| Compound | Case | Method | Remark | Result |
|---|---|---|---|---|
| amorphous oxide with a metal composition of In:Ga:Zn = 5:1:3 | Zn atom (with a share of the trapped electrons; neighbours O at 1.97, 1.97 and 2.03 Å; nearest metal In at 2.56 Å; 4.59 Å from the defect) at interstitial H (charge -1; as a hydroxyl; nearest metals Zn at 2.7 Å, In at 2.8 Å, In at 2.8 Å, In at 2.8 Å and Zn at 2.9 Å) | HSE06 on r2SCAN geometries | such values missed their lab check; a learned potential made the glass; it may ionize in a larger cell; metals trap two of the electrons, and in HSE06 such forms are almost never as stable as charge +1; includes a lasting rearrangement of the glass | ⁶⁷Zn NMR quadrupolar coupling parameter C_Q 18.6 MHz; electric field gradient asymmetry parameter 0.08 |
| InGaZnO4 (amorphous, low density, 5.53 g/cm³) | Zn atom (bonded to 4 O; 3.77 Å from the defect) at an O vacancy (charge +2; the missing O was bonded to 1 Ga and 3 Zn; nearest metals Ga at 2.3 Å, Zn at 2.6 Å, Zn at 3.1 Å, Zn at 3.5 Å and Ga at 3.6 Å) | HSE06 on r2SCAN geometries | such values missed their lab check; a learned potential made the glass; the sign means little, as η is near 1 | ⁶⁷Zn NMR quadrupolar coupling parameter C_Q 24.4 MHz |
| amorphous In-Zn-O with In:Zn = 1:3 | Zn atom (bonded to 4 O; 2.75 Å from the defect) at an O vacancy holding two H (charge +2; as one H on metal and a hydroxyl; the missing O was bonded to 3 In and 1 Zn; nearest metals Zn at 2.1 Å, In at 2.1 Å, In at 2.2 Å, In at 2.7 Å and Zn at 2.8 Å) | HSE06 on r2SCAN geometries | such values missed their lab check; a learned potential made the glass | ⁶⁷Zn NMR quadrupolar coupling parameter C_Q 16.6 MHz |
| amorphous oxide with a metal composition of In:Ga:Zn = 3:1:2 | Zn atom (bonded to 4 O at 1.95 to 2.07 Å), defect-free, melt-quenched sample 7 | DFT-r2SCAN | such values missed their lab check; a learned potential made the glass | ⁶⁷Zn NMR quadrupolar coupling parameter C_Q -14.4 MHz; electric field gradient asymmetry parameter 0.63 |
| amorphous Ga-Zn-O with Ga:Zn = 1:2 | Zn atom (bonded to 4 O; 2.92 Å from the defect) at interstitial H (charge -1; as H on metal; nearest metals Ga at 1.6 Å, Zn at 1.8 Å, Zn at 2.8 Å, Ga at 2.9 Å and Ga at 2.9 Å) | LAK on r2SCAN geometries | such values missed their lab check; a learned potential made the glass; usually not the lowest form at this charge | ⁶⁷Zn NMR quadrupolar coupling parameter C_Q 15.3 MHz |
| amorphous oxide with a metal composition of In:Ga:Zn = 2:2:1 | Zn atom (bonded to 4 O at 1.89 to 2.06 Å), defect-free, melt-quenched sample 5 | r2SCAN with semicore states | such values missed their lab check; a learned potential made the glass; the sign means little, as η is near 1 | ⁶⁷Zn NMR quadrupolar coupling parameter C_Q -24.2 MHz |
| amorphous oxide with a metal composition of In:Ga:Zn = 1:3:2 | Zn atom (bonded to 5 O; to 4 O without the defect; 3.46 Å from the defect) at an O vacancy (charge +2; the missing O was bonded to 3 Ga; nearest metals Ga at 1.7 Å, Ga at 1.9 Å, Zn at 3.1 Å, Zn at 3.3 Å and Ga at 3.4 Å) | DFT-r2SCAN | such values missed their lab check; a learned potential made the glass; includes a lasting rearrangement of the glass | ⁶⁷Zn NMR quadrupolar coupling parameter C_Q -19.0 MHz; electric field gradient asymmetry parameter 0.55 |
| amorphous oxide with a metal composition of In:Ga:Zn = 2:1:1 | Zn atom (bonded to 3 O; 3.62 Å from the defect) at an O vacancy holding one H (charge +1; as H on metal; the missing O was bonded to 3 In and 1 Zn; nearest metals Zn at 1.9 Å, In at 2.1 Å, In at 2.5 Å, In at 2.6 Å and Zn at 3.5 Å) | LAK on r2SCAN geometries | such values missed their lab check; a learned potential made the glass | ⁶⁷Zn NMR quadrupolar coupling parameter C_Q 57.7 MHz |
| amorphous In-Ga-Zn oxide (In:Ga:Zn = 1:3:6) | Zn atom (bonded to 3 O and 1 H; to 4 O without the defect; 1.82 Å from the defect) at an O vacancy holding one H (charge +1; as H on metal; the missing O was bonded to 1 In, 2 Ga and 1 Zn; nearest metals Ga at 1.8 Å, Zn at 1.9 Å, In at 2.6 Å, Ga at 2.9 Å and Ga at 3.3 Å) | LAK on r2SCAN geometries | such values missed their lab check; a learned potential made the glass; includes a lasting rearrangement of the glass | ⁶⁷Zn NMR quadrupolar coupling parameter C_Q 23.1 MHz |
| amorphous In-Zn-O with In:Zn = 1:5 | Zn atom (bonded to 5 O at 2.00 to 2.18 Å), defect-free, melt-quenched sample 2 | DFT-r2SCAN | such values missed their lab check; a learned potential made the glass | ⁶⁷Zn NMR quadrupolar coupling parameter C_Q 17.2 MHz; electric field gradient asymmetry parameter 0.40 |
| amorphous In-Zn-O with In:Zn = 1:1 | Zn atom (bonded to 4 O at 1.92 to 2.16 Å), defect-free, melt-quenched sample 4 | r2SCAN with semicore states | such values missed their lab check; a learned potential made the glass | ⁶⁷Zn NMR quadrupolar coupling parameter C_Q 26.4 MHz |
| amorphous oxide with a metal composition of In:Ga:Zn = 1:1:4 | Zn atom (bonded to 4 O at 1.90 to 2.01 Å), defect-free, melt-quenched sample 4 | r2SCAN with semicore states | such values missed their lab check; a learned potential made the glass | ⁶⁷Zn NMR quadrupolar coupling parameter C_Q -21.6 MHz |
| amorphous In-Zn-O with In:Zn = 5:1 | Zn atom (bonded to 5 O at 1.99 to 2.25 Å), defect-free, melt-quenched sample 2 | LAK on r2SCAN geometries | such values missed their lab check; a learned potential made the glass | ⁶⁷Zn NMR quadrupolar coupling parameter C_Q 22.0 MHz |
| amorphous In-Zn oxide (In:Zn = 2:1) | Zn atom (bonded to 4 O; 3.80 Å from the defect) at an O vacancy holding two H (charge 0; as two H on metals; the missing O was bonded to 4 In; nearest metals In at 2.1 Å, In at 2.2 Å, In at 2.7 Å, In at 3.0 Å and In at 3.5 Å) | LAK on r2SCAN geometries | such values missed their lab check; a learned potential made the glass; the structure isn't a minimum in HSE06 | ⁶⁷Zn NMR quadrupolar coupling parameter C_Q -15.2 MHz |
| amorphous oxide with a metal composition of In:Ga:Zn = 1:1:2 | Zn atom (bonded to 3 O and 1 H; to 4 O without the defect; 1.72 Å from the defect) at interstitial H (charge -1; as H on metal; nearest metals Zn at 1.7 Å, Zn at 1.7 Å, Zn at 2.7 Å, In at 2.9 Å and Zn at 3.0 Å) | LAK on r2SCAN geometries | such values missed their lab check; a learned potential made the glass; usually not the lowest form at this charge; the sign means little, as η is near 1 | ⁶⁷Zn NMR quadrupolar coupling parameter C_Q -16.2 MHz |
| amorphous In-Ga-Zn oxide (In:Ga:Zn = 2:1:3) | Zn atom (bonded to 4 O at 1.84 to 2.08 Å), defect-free, quenched sample 2 | LAK on r2SCAN geometries | such values missed their lab check; a learned potential made the glass | ⁶⁷Zn NMR quadrupolar coupling parameter C_Q -26.1 MHz |